We ran r2SCAN ΔSCF on HSE06 geometries on an O atom (bonded to 3 Si at 1.75 to 1.78 Å; 1.8 Å from the defect's centre; 4.0 Å into the amorphous SiO2 from the interface at the Si face (0001) of 4H-SiC) at a Si dangling bond (backed by three O) (charge +1; 4.3 Å into the amorphous SiO2 from the interface at the Si face (0001) of 4H-SiC) in a stack of SiO2/4H-SiC (polar faces) (remark: atoms' shifts narrowly missed their lab check; one small model of the interface) and found that its O 1s core-electron binding energy shift (ΔCEBE), zeroed at the interior average of the amorphous SiO2 film without the defect is 2.68 eV.
When an O atom (neighbours Zn at 2.02 Å (which has 4 O), In at 2.08 Å (5 O), In at 2.12 Å (5 O), In at 2.32 Å (6 O); 2.94 Å from the defect) at an O vacancy holding one H (charge +1; as H on metal; the missing O was bonded to 4 In; nearest metals In at 2.1 Å, In at 2.2 Å, In at 2.8 Å, Zn at 3.2 Å and In at 3.2 Å) in amorphous InZnO_x (In/Zn = 1/1) is calculated with LAK ΔSCF on r2SCAN geometries (remark: not checked against measurements; a learned potential made the glass; includes a lasting rearrangement of the glass; without the cell's charged background, about 0.2 eV higher per unit of positive charge), the EB(O 1s) − ⟨EB(O 1s, defect-free film)⟩ is 0.19 eV.
When an O atom (in C5H9O2; bonded to H and C; donating an H bond to O) of reacted acetylacetone (enol) (turned into C5H9O2 (with H from the slab, on Si)) on H/Si0.5Ge0.5(100)-(2×1) with two H per dimer, one on each atom (at a coverage of 0.82/nm²) is calculated with HSE06 ΔSCF on r2SCAN+rVV10 geometries (remark: not checked against measurements; one random arrangement of the alloy; other products may be lower), the core-level O 1s binding-energy shift (relative to O bonded to H and C in gaseous Hacac) is -1.34 eV.
We ran r2SCAN ΔSCF on r2SCAN+rVV10 geometries on an O atom (in MoO2; bonded to Mo, and to Ru of the surface) of the adsorbed product of the step MoO2Cl* → MoO2* + Cl* (earlier: MoO2Cl2 dissociates at its bond to Cl) on bare Ru(0001) (coverage 0.99 per nm²) (remark: not checked against measurements; the product may have lower forms) and found that its ΔEB(O 1s) relative to Mo-bonded O in MoO2Cl2 gas with the surface's pre-adsorption work function added is -3.93 eV, its initial-state contribution to the O 1s core-level shift relative to O bonded to Mo in gas-phase MoO2Cl2, with the work function of the adsorbate-free surface added is -0.85 eV and its O 1s final-state shift (screening part only) vs. Mo-bonded O in MoO2Cl2(g), after adding the adsorbate-free surface work function is -3.08 eV.
We ran r2SCAN ΔSCF on HSE06 geometries on an O atom (bonded to 2 Si at 1.61 to 1.66 Å with an angle of 148°; 3.4 Å from the defect's centre; 1.3 Å into the amorphous SiO2 from the interface) at a Si dangling bond (backed by three Si, a model of the Pb1 centre) (charge -1; 0.9 Å into the Si from the interface) in a stack of SiO2 on Si(001) (model 2) (remark: atoms' shifts narrowly missed their lab check; one small model of the interface) and found that its change in the same atom's O 1s binding energy on introducing the defect is -0.72 eV.
We ran r2SCAN ΔSCF on HSE06 geometries on an O atom (bonded to 3 Hf at 1.94 to 2.21 Å; 3.2 Å from the defect's centre; 1.9 Å into the amorphous HfO2 from the interface) at an O vacancy with 2 N in place of 2 O beside it (charge +2; 0.8 Å into the amorphous InGaZn4O7 from the interface) in a stack of a-HfO2 on a-InGaZn4O7 (remark: atoms' shifts narrowly missed their lab check; one small model of the interface; includes a wider rearrangement of the stack; atoms move off their sites) and found that its change in the same atom's O 1s binding energy on introducing the defect is 0.85 eV.
When an O atom (bonded to 2 Al at 1.67 to 1.68 Å with an angle of 150°; 3.3 Å into the amorphous Al2SiO5 from the interface at the Ga face (0001) of GaN) in a stack of Al2SiO5/GaN(0001) stack is calculated with HSE06 ΔSCF (remark: atoms' shifts narrowly missed their lab check; one small model of the interface), the oxygen 1s binding energy minus its average over the interior of the amorphous Al2SiO5 layer is -1.64 eV.
We ran HSE06 ΔSCF on r2SCAN geometries on an O atom (neighbours Ga at 1.80 Å (which has 4 O), Ga at 1.90 Å (5 O), In at 2.04 Å (5 O); 3.96 Å from the defect) at interstitial H (charge -1; as H on metal; nearest metals Ga at 1.7 Å, In at 1.7 Å, Ga at 2.6 Å, In at 2.9 Å and In at 3.4 Å) in amorphous In-Ga oxide (In:Ga = 3:1) (remark: not checked against measurements; a learned potential made the glass; usually not the lowest form at this charge; includes a lasting rearrangement of the glass; without the cell's charged background, about 0.2 eV higher per unit of positive charge) and found that its EB(O 1s) − ⟨EB(O 1s, defect-free film)⟩ is 0.03 eV.
We ran PBEsol ΔSCF on r2SCAN geometries on Cd_{Sn} in rutile tin dioxide (space group P4_2/mnm) (charge -2, atom: O with 2 Sn at 1.97 to 1.99 Å and 1 Cd at 2.24 Å, 2.2 Å from the defect) (remark: such values missed their lab check) and found that its O 1s core-level shift (CLS) referenced to the ideal bulk crystal is -1.47 eV.
We ran r2SCAN ΔSCF on an O atom (neighbours Ga at 1.88 Å (which has 4 O), Ga at 1.94 Å (4 O), Zn at 2.18 Å (4 O), In at 2.31 Å (5 O); 2.68 Å from the defect) at an O vacancy (charge +2; the missing O was bonded to 1 In, 2 Ga and 1 Zn; nearest metals In at 2.2 Å, Zn at 2.4 Å, Ga at 2.5 Å, Ga at 2.8 Å and In at 3.1 Å) in InGaZnO4 (amorphous, quench rate = 3 K/ps) (remark: not checked against measurements; a learned potential made the glass; without the cell's charged background, about 0.2 eV higher per unit of positive charge) and found that its EB(O 1s) − ⟨EB(O 1s, defect-free film)⟩ is 0.52 eV.
When an O atom (neighbours In at 2.07 Å (which has 4 O), In at 2.13 Å (5 O), In at 2.16 Å (5 O); 2.73 Å from the defect) at an O vacancy holding two H (charge 0; as two H on metals; the missing O was bonded to 4 In; nearest metals In at 2.0 Å, In at 2.1 Å, In at 2.9 Å, In at 3.2 Å and In at 3.6 Å) in In2O3 with an amorphous structure is calculated with LAK ΔSCF on r2SCAN geometries (remark: not checked against measurements; a learned potential made the glass; the structure isn't a minimum in HSE06), the EB(O 1s) − ⟨EB(O 1s, defect-free film)⟩ is -0.34 eV.
When an O atom (of a hydroxyl; neighbours Zn at 2.02 Å (which has 4 O), Zn at 2.05 Å (4 O), In at 2.30 Å (6 O); H at 0.993 Å; 0.99 Å from the defect) at interstitial H (charge +1; as a hydroxyl; nearest metals Zn at 2.3 Å, Zn at 2.4 Å, In at 2.7 Å, In at 2.8 Å and Ga at 2.9 Å) in amorphous oxide with a metal composition of In:Ga:Zn = 4:2:3 is calculated with LAK ΔSCF on r2SCAN geometries (remark: a learned potential made the glass; the structure isn't a minimum in HSE06; includes a lasting rearrangement of the glass; without the cell's charged background, about 0.2 eV higher per unit of positive charge), the EB(O 1s) − ⟨EB(O 1s, defect-free film)⟩ is 1.62 eV.
When an O atom (bonded to H and C, and to W of the surface) of intact adsorbed MeOH on bare W(110) (coverage 0.88 per nm²) is calculated with RPBE ΔSCF on r2SCAN+rVV10 geometries (remark: not checked against measurements), the core-level O 1s binding-energy shift (relative to O bonded to H and C in gaseous MeOH, after adding the adsorbate-free surface's work function) is -0.86 eV.
When an O atom (bonded to 2 Si at 1.62 to 1.73 Å with an angle of 153°; 1.7 Å from the defect's centre; at the Si/SiO2 interface at the channel's upper face) at a Si dangling bond (backed by two Si and one O) (charge -1; 0.2 Å into the Si from the Si/SiO2 interface at the channel's upper face) in a stack of La-incorporated HfO2/SiO2 on Si(001) is calculated with PBEsol ΔSCF on HSE06 geometries (remark: atoms' shifts narrowly missed their lab check; one small model of the interface), the change in the same atom's O 1s binding energy on introducing the defect is -0.92 eV, the O 1s chemical shift due to initial-state effects, relative to the same atom in the defect-free system is -0.72 eV and the contribution of final-state screening to the oxygen 1s XPS shift compared with the same atom without the defect is -0.20 eV.
When an O atom (bonded to 1 H at 0.99 Å and 2 Si at 1.74 to 1.88 Å; bonded to the added H; 1.1 Å into the amorphous SiO2 from the interface) at interstitial H (charge +1; 1.3 Å into the amorphous SiO2 from the interface) in a stack of SiO2 on Si0.75Ge0.25(110) strained to Si is calculated with PBEsol ΔSCF on HSE06 geometries (remark: atoms' shifts narrowly missed their lab check; one small model of the interface), the change in the same atom's O 1s binding energy on introducing the defect is 2.81 eV, the O 1s chemical shift due to initial-state effects, relative to the same atom in the defect-free system is 2.71 eV and the contribution of final-state screening to the oxygen 1s XPS shift compared with the same atom without the defect is 0.10 eV.
We ran PBEsol ΔSCF on r2SCAN+rVV10 geometries on an O atom (in a molecule with no bond to the surface; bonded to C; accepting 2 H bonds from O) of intact adsorbed tBuCOOH on (101) surface of α-cristobalite SiO2 with a single-silanol density of 4.9 nm⁻² (at a coverage of 0.61/nm²) (remark: not checked against measurements) and found that its core-level O 1s binding-energy shift (relative to O bonded to C in gaseous tBuCOOH) is 0.14 eV.